[DFT (PBEsol)] Si at the Σ3 (112)[1-10] symmetric tilt grain boundary in fcc Cu, one solute atom per 0.63 nm² (remark: only its sign in r2SCAN was checked against measurements): Rice-Wang embrittlement energy per solute atom, signed negative for embrittlers and positive for cohesion enhancers, solute at its lowest-energy site on either fracture surface = -0.21 eV
[rev-vdW-DF2] H at the Cu(111)/bilayer graphene coincidence interface, one solute atom per 0.66 nm², matched at 12:13 surface cells, rotated by 16.1°, graphene strained by -1.5% and -1.5% (remark: the same calculation in r2SCAN missed its lab check; an idealized interface, with no sites tried inside the graphene): per-solute change in Griffith work of fracture with the solute retained on the graphene surface (Rice-Wang theory, negative if embrittling) = 1.69 eV
[r2SCAN meta-GGA] Si-site Mg at the (110) twin boundary in NiSi (MnP structure type), solute coverage of one atom per 0.68 nm² (remark: not checked against measurements; the fracture surfaces are metastable): Δ(2γ_int) per solute atom in the Rice-Wang model, solute in the as-cleaved position (negative = embrittling) = -0.31 eV, change in the Griffith work of interfacial separation due to the solute (solute left at the site where cleavage finds it) = -0.07 J m⁻², FS segregation energy of the solute from a substitutional site in bulk NiSi, solute remaining at the site exposed by cleavage (negative = bound) = -0.71 eV
[DFT (PBEsol)] Ru segregated at the Σ5 (310)[001] symmetric tilt grain boundary in fcc Ir, solute coverage of one atom per 0.94 nm² (remark: only its sign in r2SCAN was checked against measurements): Rice-Wang embrittlement energy per solute atom, signed negative for embrittlers and positive for cohesion enhancers, solute at its lowest-energy site on either fracture surface = 0.02 eV